Calculated properties

| Formula | Functional | Distance to the nearest Au atom (at the step's foot) [Å] | Bader charge (at the step's foot) [e] | Magnitude of its Hirshfeld spin moment (at the step's foot) [μB] |
|---|---|---|---|---|
| In monomer at a close-packed step on Au(100) | r2SCAN+rVV10 | 2.81 | 0.67 | 0.00 |